Simulation summary

| crystal | system | functional | remark | transition level above valence band of monolayer WSe2 (-1/-2) [eV] |
|---|---|---|---|---|
| a Se vacancy near the interface of amorphous HfO2 on monolayer WSe2 | 1.6 Å into the monolayer WSe2 from interface 2, at a site bonded to 3 W | TASK | one site in one model; one charge is only metastable; the same calculation in HSE06 missed its lab check | 1.77 |